Experiment gives Pd (fcc, Fm-3m) a work function of 5.12 eV. A (001) slab of fcc Pd (7.8 Å thick film) was studied in PBE, where its work function equals 5.10 eV.
A (11-20) slab of NiAs-type SnCu (4.1 Å thick film) was studied in PBE, where its work function equals 4.48 eV.
A (100) slab of α-Nb2C (Pnma, No. 62) (16.3 Å thick film) was studied in r²SCAN, where its work function equals 3.24 eV.
Within PBEsol, a (001) slab of SrSi2 (P4_332, No. 212) (6.5 Å thick film) is found to have a work function of 3.45 eV.
Within r²SCAN, a (100) slab of ordered PdGe0.5Si0.5 (P2_1, No. 4) (9.9 Å thick film) is found to have a work function of 4.60 eV.
A (10-10) slab of Ti2CN (P-3m1, No. 164) (10.4 Å thick film) was studied in optB88-vdW, where its work function equals 3.34 eV.
A (11-20) slab of ZrMoN2 (P-6m2, No. 187) (4.5 Å thick film) was studied in PBEsol, where its work function equals 3.55 eV.
A (10-10) slab of LaY (R-3m, No. 166) (6.4 Å thick film) was studied in PBE, where its work function equals 3.00 eV.
A (111) slab of TiAg3 (Pm-3m, No. 221) (7.1 Å thick film) was studied in LDA, where its work function equals 4.34 eV.
Within r²SCAN, a (010) slab of ordered Hf0.5Ti0.5Si (P2_1/m, No. 11) (9.3 Å thick film) is found to have a work function of 3.75 eV.
Within PBE, a (100) slab of Li2Ag5 (C2/m, No. 12) (9.7 Å thick film) is found to have a work function of 3.95 eV.
Within PBE, a 2D sheet of W3MoTe7Se (Pm, No. 6) (layer count 2) is found to have a work function of 4.31 eV.
Within r²SCAN, a (100) slab of epsilon-Cu3Sb (4.3 Å thick film) is found to have a work function of 4.27 eV.
Within PBE+D3, the (100) surface of BaSrBi (Imm2) (10.3 Å film) (remark: doubtful) is found to have a work function of 1.15 eV.
Within optB88-vdW, a 2D sheet of 1T-NbS2 (layer count 5) is found to have a work function of 5.63 eV.
A (10-10) slab of NbSiC2 (P6_3mc, No. 186) (11.0 Å thick film) was studied in r²SCAN, where its work function equals 3.89 eV.
Within PBE, the (010) surface of TiPtSi2 (Pmn21) (11.3 Å film) is found to have a work function of 3.98 eV.
Within r²SCAN, a sheet of TiSnS2Se2 (C2/m) (2 layers) is found to have a work function of 6.10 eV.
The (010) surface of YIrC2 (Amm2) (11.6 Å film) was studied in r²SCAN, where its work function equals 4.15 eV.
The (100) surface of TiNbO4 (Cmmm) (13.2 Å film) was studied in PBE, where its work function equals 4.72 eV.
Within PBEsol, a (110) slab of CsCl-type FeRh (12.6 Å thick film) is found to have a work function of 4.93 eV.
Within PBE, a (11-20) slab of PbSnSb2 (R3m, No. 160) (4.1 Å thick film) is found to have a work function of 3.84 eV.
A (101) slab of ThCr2Si2-type BaCo2As2 (I4/mmm, No. 139) (3.8 Å thick film) was studied in LDA, where its work function equals 4.28 eV.
The (001) surface of CoPdAs (Pnma) (10.4 Å film) was studied in PBE, where its work function equals 4.65 eV.
A (111) slab of Ir2P (Fm-3m, No. 225) (16.1 Å thick film) was studied in rev-vdW-DF2, where its work function equals 5.31 eV.
A (11-20) slab of NbSbF (R3m, No. 160) (7.6 Å thick film) was studied in PBE, where its work function equals 4.75 eV.
Within PBE, a (010) slab of CGeSi4 (Imm2, No. 44) (5.4 Å thick film) is found to have a work function of 5.08 eV.
Within LDA, the (100) surface of RuPd2NiGe2 (P4/nmm) (3.6 Å film) is found to have a work function of 5.04 eV.
In experiments on the (111) surface of Ag (Fm-3m), the work function is 4.46 eV (single crystal, (111) face). A (111) slab of Ag (Fm-3m, No. 225) (14.4 Å thick film) was studied in AM05, where its work function equals 4.43 eV.
Experimentally, PbS (Fm-3m) has a work function of 4.8 eV. Within PBEsol, a (110) slab of B1 PbS (18.8 Å thick film) (remark: doubtful) is found to have a work function of 4.07 eV.
A (001) film of NiGe (about 12 Å thick, with Al for the outermost Ge) was studied in r²SCAN, where its work function equals 3.96 eV.
Within WC, a thin film exposing the (001) face of WNbSi4 (thickness ≈ 12 Å) is found to have a work function of 4.24 eV.